Computed values

| compound | symmetry | system | functional | result |
|---|---|---|---|---|
| cubic Sc4Os7Ge6 | Im-3m, cubic | - | revTPSS | density of states within about 0.4 eV of the Fermi energy 0.724 states/eV per atom |
| cubic ScZrRuFe | F-43m, cubic | (110)-oriented surface, slab thickness = 4.5 Å | HSE06 | density of states within about 0.2 eV of the Fermi energy 0.527 states/eV per atom; degree of spin polarisation around E_F -14.17 %; largest atomic spin magnetic moment 2.984 μB |
| cubic titanium carbide | - | Pd on the Ti site, 1 out of 16 | r2SCAN | density of states within about 0.4 eV of the Fermi energy 0.144 states/eV per atom |
| monoclinic GaBNP | C2/m, monoclinic | free-standing 2D crystal, 3L | r2SCAN+D3(BJ) | ionization energy 5.54 eV |